DFT results

* monoclinic YInAlN3 (P21): PBE average distance from the In site to its 4 nearest neighbors 2.194 Å
* monoclinic In4Se3S (Cm): r2SCAN+D3(BJ) average distance from the In site to its 4 nearest neighbors 2.657 Å
* monoclinic In6P5As (Cm): PBE average distance from the In site to its 4 nearest neighbors 2.680 Å
* monoclinic In4PAs3 (Cm): PBE average distance from the In site to its 4 nearest neighbors 2.654 Å
* In3PAsSb (Cm): PBE average distance from the In site to its 4 nearest neighbors 2.711 Å
* monoclinic In5PAs4 (Cm): r2SCAN average distance from the In site to its 4 nearest neighbors 2.628 Å